First-principles data

formula	space group	theory	calculated VBM–CBM gap [eV]
Fe13Sn3	Pm-3m	AM05	0.0